Computed values

Calculations on the (100) face of N8 Nb1 Ti7 (Fm-3m, No. 225) with r2SCAN yield an adsorption energy of intact NH3 (r²SCAN) of -0.90 eV. With r2SCAN, we obtain for the (001) face of Ba4 Ga3 Si1 (Pmm2, No. 25) an adsorption energy of intact NH3 (r²SCAN) of -0.45 eV. Calculations on the (001) surface of Cu2CdGeTe4 (I-42m) with r2SCAN yield an adsorption energy of intact NH3 (r²SCAN) of -0.59 eV. With r2SCAN, we obtain for the (001) face of Ba2 Nb5 O9 (P4/mmm, No. 123) an adsorption energy of intact NH3 (r²SCAN) of -0.56 eV. Calculations on the (102) face of As4 In2 Mg1 Sn1 (I-42m, No. 121) with r2SCAN yield an adsorption energy of intact NH3 (r²SCAN) of -1.23 eV. Calculations on the (010) face of Er2 Sb1 Se1 (Pmmn, No. 59) with r2SCAN yield an adsorption energy of intact NH3 (r²SCAN) of -1.07 eV. Calculations on the (110) face of Ge1 Mn2 V1 (Fm-3m, No. 225) with r2SCAN yield an adsorption energy of intact NH3 (r²SCAN) of -0.90 eV. With r2SCAN, we obtain for the (102) face of As4 Cd1 Ge1 In2 (I-4, No. 82) an adsorption energy of intact NH3 (r²SCAN) of -1.13 eV. With r2SCAN, we obtain for the (0001) face of Cu1 Ni1 Sr2 (P63/mmc, No. 194) an adsorption energy of intact NH3 (r²SCAN) of -0.55 eV. With r2SCAN, we obtain for the (0001) surface of Tb4HgS2 (R-3m) an adsorption energy of intact NH3 (r²SCAN) of -0.96 eV. Calculations on the (110) face of CsCl-type LaZn (Pm-3m, No. 221) with r2SCAN yield an adsorption energy of intact NH3 (r²SCAN) of -0.73 eV. Calculations on the (0001) surface of In6Al7 (R-3m) with r2SCAN yield an adsorption energy of intact NH3 (r²SCAN) of -0.40 eV. With r2SCAN, we obtain for the (11-20) face of Cu1 Sr1 (P63/mmc, No. 194) an adsorption energy of intact NH3 (r²SCAN) of -0.73 eV. Calculations on the (100) face of manganese gallium nitride (Pm-3m, No. 221) with r2SCAN yield an adsorption energy of intact NH3 (r²SCAN) of -0.97 eV. Calculations on the (010) face of B33 ZrNi with r2SCAN yield an adsorption energy of intact NH3 (r²SCAN) of -1.03 eV. With r2SCAN, we obtain for the (30-31) face of Bi2 Ga1 La1 (P6/mmm, No. 191) an adsorption energy of intact NH3 (r²SCAN) of -1.00 eV.